{"compound": "TlHSO4", "space_group": "P21/m", "method": "r2SCAN", "field gradient Vzz (Tl) [×10²¹ V/m²]": -2.98, "field gradient's asymmetry (Tl)": 0.33, "field gradient Vzz (H) [×10²¹ V/m²]": 0.45, "field gradient's asymmetry (H)": 0.81, "quadrupole coupling size (H) [MHz]": 0.031, "highest NQR line (H) [MHz]": 0.030}